Computed values

LAK on r2SCAN geometries gives a Ga atom (bonded to 4 O at 1.81 to 1.90 Å) (the higher in coupling of 2 such) in amorphous Ga-Zn oxide (Ga:Zn = 2:1) (defect-free, quenched sample 8) (remark: such values missed their lab check; a learned potential made the glass) a quadrupole coupling C_Q of ⁷¹Ga of 13.7 MHz.

LAK on r2SCAN geometries gives a Ga atom (bonded to 5 O at 1.82 to 2.10 Å) in amorphous 1:1:4 indium-gallium-zinc oxide (non-defective cell, melt-quench realization 6) (remark: such values missed their lab check; a learned potential made the glass) a quadrupole coupling C_Q of ⁷¹Ga of -22.7 MHz.